* dried amorphous SiO2 surface with strained, exposed Si and a free OH density of 1.4 nm⁻², C atom (bonded to 2 H, O and C) of intact adsorbed BuOH, surface coverage 0.69 nm⁻²: PBEsol ΔSCF on r2SCAN+rVV10 geometries (remark: not checked against measurements; one small patch, and a learned potential made the glass; the surface is metastable, as it has a lower form) core-level C 1s binding-energy shift (relative to C bonded to 2 H, O and C in gaseous BuOH) 1.03 eV